(0001) face of beta-Si$_{3}$N$_{4}$ carrying 6.0 NH$_{2}$ sites and 6.0 NH sites per nm², band of the Si-Cl stretch of Cl bonded to Si (one mode per cell) at the reacting site after the step N-H* + SiMe3Cl → N-SiMe2Cl* + CH4, 1.5 nm² supercell / rev-vdW-DF2 (remark: such values missed their lab check in r2SCAN+rVV10; the product may have lower forms; less sure, as it couples to atoms that were held) / band position (harmonic approximation): 446 cm-1
α-cristobalite SiO2(101) with 4.9 single silanols per nm², band of the antisymmetric Si-O stretch of O bonded to two Si (one mode per cell) at the reacting site before the step O-SiMe3* + SiH2(NEt2)2 → O-SiH2(NEt2)* + SiMe3(NEt2) (earlier: SiMe3(NMe2) binds at O-H and loses NMe2 as HNMe2), 1.6 nm² cell / r2SCAN+rVV10 (remark: such values missed their lab check in r2SCAN+rVV10) / band position (harmonic approximation): 1084 cm-1 / ν̃_harm with H replaced by ²H: 1084 cm-1
hydroxylated m-HfO$_{2}$(001) (7.6 μ-OH per nm²), loss peak (mostly the O-H stretch of hydrogen-bonded OH bonded to two Hf) in the infrared difference spectrum (after less before, reacting groups only, field normal to the surface, 20 cm-1 line width) of the step O-H* + MoO2Cl2 → O-MoO2Cl* + HCl, 1.1 nm² supercell / r2SCAN+rVV10 (remark: such values missed their lab check in r2SCAN+rVV10; the product may have lower forms) / band position (harmonic approximation): 3442 cm-1
Ir(111), with a quarter layer of O in fcc hollows (2×2), band of the skeletal bend at CH bonded to two C and Ir (the 2nd highest in wavenumber of 4 such; one mode per cell) at the reacting site after the step RuCp2 → Ru(C5H5)* + C5H5*, 1.0 nm² cell / r2SCAN+rVV10 (remark: such values missed their lab check in r2SCAN+rVV10; the product may have lower forms) / band position (harmonic approximation): 645 cm-1 / ν̃_harm with H replaced by ²H: 555 cm-1
diamond (carbon), point defect C$_\text{i}$, charge -2, Cs symmetry, local vibrational mode: the 3rd highest of 3 found about its light atoms / r2SCAN meta-GGA (remark: the structure may be metastable in r2SCAN) / harmonic wavenumber ν̃: 1464 cm-1 / ω$_{harm}$ (¹²C → ¹³C at the defect's C): 1442 cm-1
Mo(110) (clean), band of the rock of CH3 bonded to Al (mixed with the rock of CH3 bonded to Al and Mo; the higher in wavenumber of 2 such; one mode per cell) at the reacting site after the step AlHMe2 → AlMe2* + H*, 1.1 nm² supercell / r2SCAN+rVV10 (remark: such values missed their lab check in r2SCAN+rVV10; the product may have lower forms) / band position (harmonic approximation): 682 cm-1 / ν̃_harm with H replaced by ²H: 535 cm-1
Si(100)-(2×1), with one H on each dimer atom, band of the C-C stretch of CH3 bonded to C (the highest in wavenumber of 3 such; 3 modes per cell) at the reacting site after the step Si-H* + Hf(NEt2)4 → Si-Hf(NEt2)3* + HNEt2, 1.2 nm² cell / r2SCAN+rVV10 (remark: the product may have lower forms) / mean harmonic wavenumber weighted by IR intensity: 1047 cm-1
amorphous InGaZnO4 with 6.9 OH per nm², band of the O-H stretch of OH bonded to Ga and In (one mode per cell) at the reacting site after the step O-HfCl3* + H2O → O-HfCl2(OH)* + HCl (earlier: HfCl4 binds at O-H and loses Cl as HCl), 1.2 nm² cell / rev-vdW-DF2 (remark: such values missed their lab check in r2SCAN+rVV10; one small patch, and a learned potential made the glass; other bonds also changed, which the equation doesn't show; the product may have lower forms) / band position (harmonic approximation): 3596 cm-1
Ru(0001) (clean), band of the symmetric C-H stretch of CH3 bonded to Pt (3 modes per cell) at the reacting site after the step Pt(MeCp)Me3 → C9H15Pt* + H* (Pt(MeCp)Me3 dissociates at a C-H bond of the ring's methyl), 1.0 nm² supercell / r2SCAN+rVV10 (remark: such values missed their lab check in r2SCAN+rVV10; the product may have lower forms) / mean harmonic wavenumber weighted by IR intensity: 3008 cm-1 / anharmonicity-corrected wavenumber (Morse model): 2878 cm-1 / ν̃_harm with H replaced by ²H: 2151 cm-1
diamond-cubic germanium, N$_\text{Ge}$-Vac$_\text{Ge}$ associate, at the measured lattice, charge -3, C3v symmetry, local vibrational mode: the only one, 2-fold degenerate / DFT (PBEsol) / harmonic frequency calculated in the 64-atom host supercell with one k-point: 532 cm-1
zinc-blende ZnS, Al$_\text{Zn}$-Vac$_\text{Zn}$ associate, charge -1, Cs symmetry, local vibrational mode: the 2nd highest of 5 found about its light atoms / RPBE at r2SCAN's lattice (remark: the defect has a further local mode, which wasn't calculated) / harmonic frequency calculated in the 64-atom host supercell with one k-point: 416 cm-1
hydroxylated α-Al2O3(0001), with 15.3 bridging OH per nm², band of the Ru-C stretch of CH bonded to two C and Ru (mixed with the skeletal bend at CH bonded to two C and Ru; the lower in wavenumber of 2 such; one mode per cell) at the reacting site after the step Ru(chd)(CO)3 → Ru(chd)(CO)2* + CO (chd = 1,3-cyclohexadiene), 1.4 nm² cell / rev-vdW-DF2 (remark: such values missed their lab check in r2SCAN+rVV10; the product may have lower forms) / band position (harmonic approximation): 375 cm-1
cubic boron nitride (F-43m, No. 216), point defect N$_\text{i}$, charge 0, D2 but nearly D2d symmetry, local vibrational mode: the highest of 2, mainly a stretch of N-N / HSE06 at r2SCAN's lattice / harmonic wavenumber ν̃: 1763 cm-1
bare Rh(111), gain peak (mostly the wag of NH2 bonded to N and Rh) in the infrared difference spectrum (after less before, reacting groups only, field normal to the surface, 20 cm-1 line width) of the step N2H4 → NHNH2* + H* (N2H4 dissociates at a bond to H), 1.0 nm² cell / r2SCAN+rVV10 (remark: such values missed their lab check in r2SCAN+rVV10; the product may have lower forms) / band position (harmonic approximation): 1048 cm-1
zinc-blende silicon carbide, B$_\text{Si}$-C$_\text{Si}$ associate, 3C polytype, charge +1, Cs symmetry, local vibrational mode: the highest of 6, mainly a stretch of C-C / r2SCAN meta-GGA (remark: the structure may be metastable in r2SCAN) / harmonic wavenumber ν̃: 1056 cm-1 / ω$_{harm}$ (¹²C → ¹³C at the defect's C): 1035 cm-1 / harmonic wavenumber for ¹²C → ¹³C substitution at a site 1.50 Å from the C atom of the defect: 1040 cm-1
2H-molybdenum disulfide (P6$_{3}$/mmc, No. 194), C$_\text{S}$-Cl$_\text{S}$ associate, 2H polytype, at the measured lattice, charge 0, C3v symmetry, local vibrational mode: the highest of 2, 2-fold degenerate / r2SCAN meta-GGA / harmonic wavenumber ν̃: 611 cm-1 / harmonic frequency from the reduced set of displacements used to compare functionals: 614 cm-1 / ω$_{harm}$ (¹²C → ¹³C at the defect's C): 588 cm-1